[harmonic transition-state theory on RPBE//rev-vdW-DF2] conversion of adsorbed CH₂CHCCH and adsorbed oxygen into adsorbed CHCHCCH and adsorbed OH on Mo(110): log10 of the forward rate coefficient in s⁻¹ per surface site at 200 °C, for unit coverages of the reactants = -1.9, log10 of the forward rate coefficient in s⁻¹ per surface site at 300 °C, for unit coverages of the reactants = 0.7, log10 of the forward rate coefficient in s⁻¹ per surface site at 400 °C, for unit coverages of the reactants = 2.5, log10 of the reverse reaction rate per site in s⁻¹ at unit coverages and 300 °C = 7.6
[r²SCAN-D4//ωB97X-D3(BJ)] gaseous RhCp(CO)(NMe3), name: carbonyl(cyclopentadienyl)(trimethylamine)rhodium (remark: not checked against measurements): vertical ionization potential = 6.16 eV, adiabatic ionization energy (AIE) = 6.03 eV, adiabatic electron affinity (AEA) = 0.24 eV, VDE of the anion = 1.30 eV